Simulation summary

additional O atom in a-Ru50Zr50, single supercell, highest saddle of the minimax percolating path, d(Zr) = 2.04, 2.04 Å, d(Ru) = 2.06 Å, ZPE-uncorrected
functional: r2SCAN
remark: not checked against measurements; a most stable site has a host atom moved to another place, and a lower one may have been missed; for H in metallic glasses such barriers are mostly above the measured ones; a learned potential made the glass
activation energy of diffusion: 2.48 eV

additional F atom in a-Ru70Ta30, averaged over supercells, no ZPE correction
functional: r2SCAN
remark: not checked against measurements; the glass itself settled at a site, which makes this unsure; a most stable site has a host atom moved to another place, and a lower one may have been missed; an unconverged hop may be higher; for H in metallic glasses such barriers are mostly above the measured ones; a learned potential made the glass
activation energy of diffusion: 2.02 eV

additional O atom in a-TaB2, averaged over supercells, no ZPE correction
functional: r2SCAN
remark: not checked against measurements; a saddle's energy may be too low, if the glass itself settled; a most stable site has a host atom moved to another place, and a lower one may have been missed; one hop may have a higher saddle; an unconverged hop may be higher; for H in metallic glasses such barriers are mostly above the measured ones; a learned potential made the glass
activation energy of diffusion: 3.10 eV

additional B atom in a-Ti35Si22N43, in one cell, at the highest saddle of the easiest endless path, with nearby atoms N 1.90, Si 1.96, Ti 2.03, Si 2.09, Ti 2.16, Ti 2.24 Å away, without zero-point energy
functional: RPBE on rescaled r2SCAN geometries
remark: not checked against measurements; a most stable site has a host atom moved to another place, and a lower one may have been missed; for H in metallic glasses such barriers are mostly above the measured ones; a learned potential made the glass
activation energy of diffusion: 2.23 eV